Cl on O's site in amorphous In-Ga-Zn oxide (In:Ga:Zn = 2:2:1), at an O site originally bonded to In at 2.04 Å, In at 2.06 Å, In at 2.07 Å, Fermi level at the conduction band minimum, against ½Cl2 and ½O2
functional: HISS
remark: a learned potential made the glass; not checked against measurements; one site in one model
formation energy in charge state +1: 3.26 eV
formation energy in charge state -1: 3.78 eV

cubic AlP
functional: r2SCAN
on-site IFC of P (isotropic): 12.5 eV/Å²

gas-phase reaction LuEt3 → LuHEt2 + C2H4
functional: ωB97M(2)//PBE0-D3(BJ)
remark: not checked against measurements; the saddle lies below the separated products
one-step enthalpic barrier at 298 K: 76.8 kJ mol⁻¹

gas-phase dissociative electron attachment e⁻ + ZnCl(OEt) → ZnCl + OEt⁻
functional: r2SCAN-D4//ωB97X-D3(BJ)
remark: not checked against measurements
minimum energy thermochemically required for the reaction at 0 K: 1.82 eV